Calculated properties

Formula & Space group & Method & Remark & Energy of mixing ΔE$_{mix}$ (reference states: MgZr$_6$Sn and MgSc$_6$Sn, both in space group P$\bar{6}$m2) [meV atom⁻¹] \\
\hline
monoclinic SnSc$_3$Zr$_3$Mg & Pm & AM05 & doubtful: it includes the strain energy of another functional's geometry & 31.43 \\